{"formula": "monoclinic platinum palladium silicide PtPdSi2(010) surface", "sg": "P2_1/m, #11", "case": "d_slab = 3.6 Å", "xc": "r2SCAN+rVV10", "DOS within ~0.2 eV of E_F [states/eV per atom]": 0.615}